Simulation summary

According to DFT (PBEsol), Na5Cl4Br (R-3m) (+2.4% biaxial strain in the (11-20) plane) has a cell volume per atom of 23.6 Å³/atom. At the DFT (PBEsol) level, HfMo2N3 (C2/m) (+2.4% biaxial strain in the (010) plane) shows a cell volume per atom of 10.7 Å³/atom. At the DFT (PBEsol) level, Ge7Si (C2/m) (-0.5% biaxial strain in the (001) plane) shows a calculated energy band gap of 0.16 eV. According to DFT (PBEsol), rhombohedral NbTaCN (R3m) (+2% (0001) biaxial strain) has a lattice parameter along the a axis of 3.188 Å, a c-axis lattice parameter of 15.13 Å, a calculated density of 11.22 g cm⁻³, an average nearest-neighbor distance ⟨d_NN⟩ of 2.198 Å, a shortest Ta–neighbor distance in the first coordination shell of 2.173 Å and a maximum distance from Ta to its first-shell neighbors of 2.261 Å. According to GW (G0W0 from PBE), SnSiO4 (Cmmm) (at 4 GPa) has a calculated direct band gap of 4.006 eV. At the DFT-LDA level, hexagonal PVSe₄ (P6̄m2) shows a magnetization M of 0.13 μB/atom. At the WC level, Cd3SnTe4 (R3m) (on the lattice of SnGe3Te4) shows an electronic density of states near the Fermi level (within about 0.2 eV) of 0.210 states/eV per atom. At the HSEsol level, monoclinic LuYSi₂O₇ (C2) (in the unit cell of LuInSi₂O₇) shows a calculated direct band gap of 6.503 eV.